PBE run on Sc2InN3 in P-3m1, Cd atom occupying a Sc lattice site (site 1 of 2), 1 of 12 replaced (remark: doubtful) finished: ΔE_sub = 6.03 eV